Simulation summary

When Ge_Sn (site 4 of 4) in monoclinic Ag9Cu3Sn4 (Pm, #6) (1/8 substitution) is calculated with SCAN+rVV10 (remark: doubtful: it includes the strain energy of another functional's geometry), the substitution energy is 0.3 eV. When Ga_Mn (6-fold site) in rhombohedral Mn2HfSnO6 (R3, #146) (1/8 substitution) is calculated with PBEsol+DMFT, the largest lasting moment of a d shell in the paramagnet is 4.844 μB and the largest instantaneous moment of a d shell is 4.860 μB.